{"formula": "monoclinic LaO9V3", "sg": "P21/m", "xc": "DFT (r2SCAN)", "vibrational free energy at 50 K [meV atom⁻¹]": 74, "vibrational free energy at 100 K [meV atom⁻¹]": 73, "vibrational free energy at 200 K [meV atom⁻¹]": 63, "vibrational free energy at 298 K [meV atom⁻¹]": 46, "vibrational free energy at 600 K [meV atom⁻¹]": -40, "vibrational free energy at 1000 K [meV atom⁻¹]": -209}
{"formula": "tetragonal Mn2Si2Y", "sg": "I4/mmm", "xc": "DFT (r2SCAN)", "vibrational free energy at 50 K [meV atom⁻¹]": 46, "vibrational free energy at 100 K [meV atom⁻¹]": 45, "vibrational free energy at 200 K [meV atom⁻¹]": 33, "vibrational free energy at 298 K [meV atom⁻¹]": 13, "vibrational free energy at 600 K [meV atom⁻¹]": -90, "vibrational free energy at 1000 K [meV atom⁻¹]": -285}
{"formula": "rhombohedral O24P6Sn3W", "sg": "R3", "xc": "DFT (r2SCAN)", "vibrational free energy at 50 K [meV atom⁻¹]": 94, "vibrational free energy at 100 K [meV atom⁻¹]": 93, "vibrational free energy at 200 K [meV atom⁻¹]": 85, "vibrational free energy at 298 K [meV atom⁻¹]": 72, "vibrational free energy at 600 K [meV atom⁻¹]": -1, "vibrational free energy at 1000 K [meV atom⁻¹]": -149}
{"formula": "tetragonal CoSn2", "sg": "I4/mcm", "xc": "DFT (r2SCAN)", "vibrational free energy at 50 K [meV atom⁻¹]": 24, "vibrational free energy at 100 K [meV atom⁻¹]": 19, "vibrational free energy at 200 K [meV atom⁻¹]": -4, "vibrational free energy at 298 K [meV atom⁻¹]": -38, "vibrational free energy at 600 K [meV atom⁻¹]": -187, "vibrational free energy at 1000 K [meV atom⁻¹]": -444}